Computed values

crystal  symmetry  case  method  remark  result
a free-standing (111) film of 5 cation layers cut from polar orthorhombic (Pca21) HfO2  -  polar axis c, with 2 H2O taken up on each face per 45 Å² cell  one-shot HSE06 on r²SCAN+rVV10 orbitals and geometries  not checked against measurements; sensitive to the arrangement of H; the k-mesh can miss a band edge  electron affinity (EA) based on the bulk conduction band edge, on the face with positive polarisation charge 0.94 eV; electron affinity from the bulk CBM at the negative polar surface 2.58 eV
Li2BaMg2Si2  R-3m  r2SCAN-optimized geometry  r²SCAN + SOC + Boltzmann transport with a constant mean free path  the same calculation in r2SCAN missed its lab check; its Fermi surface is small, so slight doping could change this greatly; it has a gap, or nearly one, in some functional, so may be no metal  apparent charge-carrier density from the modulus of the mean Hall constant at 295 K 0.0899 ×10²² cm⁻³; carrier Hall mobility normalised to a mean free path of 1 nm at 295 K 2.40 cm2/V·s
Ru(0001) with one fcc-bound H atom per top-layer Ru atom  -  Si atom (in C7H20NSi, which has no bond to the surface; bonded to 3 C and N) of reacted SiMe3(NEt2) (turned into C7H20NSi (with H from the slab, with no bond to the surface)), θ = 0.99 nm⁻²  r²SCAN ΔSCF on r²SCAN+rVV10 geometries  its lab check passed, but had no case like this; other products may be lower; the hole is probably overscreened in this small cell; a charge-transfer final state, so the main line may lie higher  Si 2p3/2 core-level binding energy relative to EF (calibrated against one experimental peak) 102.64 eV
amorphous In-Zn oxide (In:Zn = 1:1)  -  Zn atom (bonded to 4 O; 3.55 Å from the defect) at interstitial H (charge +1; as a hydroxyl; nearest metals Zn at 2.4 Å, In at 2.5 Å, Zn at 2.6 Å, In at 2.6 Å and In at 2.7 Å)  LAK on r²SCAN geometries  such values missed their lab check; a learned potential made the glass  electric quadrupole interaction constant C_Q(⁶⁷Zn) -14.8 MHz
non-crystalline InGaZnO4  -  Ga atom (bonded to 4 O; 3.43 Å from the defect) at an O vacancy (charge +2; the missing O was bonded to 1 In, 1 Ga and 2 Zn; nearest metals Zn at 1.9 Å, Ga at 2.4 Å, Zn at 2.5 Å, In at 2.6 Å and Ga at 3.4 Å)  r2SCAN meta-GGA  not checked against measurements; a learned potential made the glass; includes a lasting rearrangement of the glass; without the cell's charged background, about 0.2 eV higher per unit of positive charge; with the core hole its sign may differ  initial-state ΔBE(Ga 1s) vs. the Ga mean in the defect-free film 0.18 eV; initial-state Ga 1s core-level binding energy shift relative to the same atom in the defect-free structure 0.01 eV
titanium carbide  Fm-3m  Cu on the Ti site  r2SCAN meta-GGA  -  Bader charge on Cu 0.78 e; magnetic moment on the Cu atom 0.0 Bohr magnetons; trace of the relaxation volume tensor -0.8 Å3; minimum Cu-C distance 2.18 Å
B2 NiAl  Pm-3m  Ti on Al's site  RPBE  not checked against measurements  trace of the relaxation volume tensor 3.5 Å3; rate of change of formation energy with (001) in-plane biaxial tensile strain -22 meV/%; strain derivative of the defect formation energy under uniaxial tension along [100] -7 meV/%
CH3CHOH_ads on molybdenum (110)  -  -  r²SCAN+rVV10//rev-vdW-DF2  the same calculation in rev-vdW-DF2 missed its lab check  formation energy (gas-phase references: CH4, H2O, H2) 1.03 eV
gaseous NbCl3  -  name: niobium trichloride  B2GP-PLYP-D3(BJ)//ωB97X-D3(BJ)  the singlet is spin-contaminated, so the true gap may differ much  E(singlet) − E(triplet) 0.20 eV
gaseous MeCp⁺  -  triplet, cation of: methylcyclopentadienyl radical  ωB97X-D3(BJ)  a ground state's spin is unsure  energy of zero-point vibrations 2.964 eV
the aqueous cleavage of the Si-F bond of Si(SiH3)3-F (a cluster model of silicon after a halogen's etch) by OH⁻  -  4 further explicit waters, etchant at 1 mol/L, associative path  PBE0-D3(BJ)/SMD//B3LYP-D4  this method missed its lab check  activation free energy at 25 °C (largest rise from the reactants or any earlier minimum) 20.3 kJ/mol; log10 k (Eyring, per bond, k in s⁻¹, 25 °C, 1 M etchant) 9.2
am-Al2O3 with a surface OH concentration of 7.2 per nm²  -  C atom (in CH3; bonded to 3 H, and to O of the surface) of reacted CH2 (turned into CH3 (with H from the slab, on O)), θ = 0.90 nm⁻²  HSE06 ΔSCF on r²SCAN+rVV10 geometries  one small patch, and a learned potential made the glass; the surface is metastable, as it has a lower form; other products may be lower  C 1s core-level binding energy (CLBE, from the surface's pre-adsorption vacuum level, aligned to one measured peak) 291.75 eV
tetragonal (P42/nmc) ZrO2 with Ce on 6.25% of the cation sites  -  stress-free, one quasi-random Zr30Ce2O64 cell  r²SCAN+rVV10  not checked against measurements  mean high-frequency relative permittivity 5.23
O vacancy in a stack of orthorhombic Hf0.5Zr0.5O2 between W(001) electrodes  -  1.9 Å from the outermost electrode layer at interface 2, site with 1 W + 2 Zr nearest neighbours, areal density 7.5×10¹³ cm⁻²  HSE06 hybrid DFT  one site in one model  electrons donated by the defect to the electrode (Bader) 0.57
ferroelectric lithium niobate  -  Mg on the Li site  r2SCAN meta-GGA  -  unpaired electron number in the q = +1 state 0.0; unpaired electron number in the q = 0 state 1
breakup of free SnCl(NH2)3⁺ into the NH2⁺ fragment ion and its neutral partner SnCl(NH2)2  -  -  ωB97M-V//ωB97X-D3(BJ)  not checked against measurements  E_diss at 0 K 5.34 eV
diamond cubic silicon  -  substitutional Pt dopant adjacent to O in an interstitial position, charge -1, spin 1/2, about Cs symmetry, nucleus: Si with 4 Si at 2.35 to 2.37 Å, 3.81 Å from the atom with the most spin, mean of 2 alike  HSE06 hybrid DFT  sensitive to the k-mesh  Voronoi spin population of the atom 0.042 electrons; s-projected spin magnetization within the atom's PAW sphere 0.004 electrons; site-projected net spin of p character (PAW sphere) 0.008 electrons; integrated d spin density inside the atomic PAW sphere 0.004 electrons
wurtzite gallium nitride  P6_3mc  Ti on the Ga site, charge state +1, free-carrier scattering neglected, defect concentration 1 × 10²⁰ cm⁻³  PBEsol (partly with r²SCAN force constants) + T-matrix and Boltzmann transport  the same calculation in r2SCAN missed its lab check on dopants that give free carriers; the defect's scattering is probably a little low; from a small supercell, whose images affect the defect strongly  lattice thermal conductivity perpendicular to the c axis at 300 K 170 W/(m·K); κL ∥ c at 300 K 164 W/(m·K)
clean NiSi(010) (Pnma setting, b the shortest axis)  -  O atom (bonded to C) of intact adsorbed CO, θ = 0.89 nm⁻²  RPBE ΔSCF on r²SCAN+rVV10 geometries  its lab check passed, but had no case like this; the thin slab distorts; the surface is metastable, as it has a lower form  O 1s core-level binding energy relative to EF (calibrated against one experimental peak) 532.71 eV
AlHF2 adsorbed on the Al/Ir termination of IrAl(110)  -  -  rev-vdW-DF2  this method missed its lab check on binding energies; a bond is so stretched that an adsorbate may be little more than its pieces  adsorption free energy in the harmonic approximation at 200 °C and 10 Pa -1.73 eV; adsorption free energy in the harmonic approximation at 300 °C and 10 Pa -1.48 eV; adsorption free energy in the harmonic approximation at 400 °C and 10 Pa -1.22 eV
Cl-substituted, OH-terminated amorphous SiO2 (rearranged, 4.1 OH nm⁻² replaced)  -  periodic surface cell, 1.45 nm² in area  r²SCAN+rVV10  a rebuilt layer, which a real surface needn't reach; one patch of a glass that a learned potential made  valence-band maximum (VBM) of the upper half-slab on the absolute vacuum scale -8.54 eV; CBM of the slab's upper half vs. vacuum -2.13 eV
non-crystalline In2O3  -  In atom (neighbours O at 2.07, 2.10, 2.13 and 2.22 Å; H at 1.94 Å; nearest metal In at 3.30 Å; 1.94 Å from the defect) at an O vacancy holding two H (charge +2; as one H on metal and a hydroxyl; the missing O was bonded to 4 In; nearest metals In at 2.0 Å, In at 2.1 Å, In at 2.7 Å, In at 2.8 Å and In at 3.8 Å)  LAK ΔSCF on r²SCAN geometries  not checked against measurements; a learned potential made the glass; without the cell's charged background, about 0.2 eV higher per unit of positive charge  In 3d chemical shift in binding energy, referenced to the average of all In sites in the defect-free film 0.47 eV
reaction Ir(cod)Cp(g) + 1/2 chd(g) → Ir(s) + cod(g) + 1/2 C6H6(g) + CpH(g)  -  chd: 1,3-cyclohexadiene, cod: 1,5-cyclooctadiene  rev-vdW-DF2  this method missed its lab check, putting depositions too far uphill  ΔEel for the reaction -0.24 eV; Gibbs free energy of reaction at 200 °C and 1 bar partial pressure of each gas -1.19 eV; Gibbs free energy of reaction at 300 °C and 1 bar partial pressure of each gas -1.38 eV; Gibbs free energy of reaction at 400 °C and 1 bar partial pressure of each gas -1.56 eV
single W atom adsorbed on a free-standing 1H-MoS2 monolayer containing one substitutional Nb at one Mo site  -  adsorbed state, 81-atom supercell of the sheet  r²SCAN+rVV10  -  HOMO energy referenced to vacuum at the atom-bearing face -5.00 eV; lowest unoccupied level relative to vacuum on the atom side -4.54 eV